Simulation summary

Ga5ZnHfP7 in C222 by RPBE => NH3 adsorption energy (RPBE) -1.67 eV
Si2CN4(100) in Aea2 by RPBE => NH3 adsorption energy (RPBE) -1.56 eV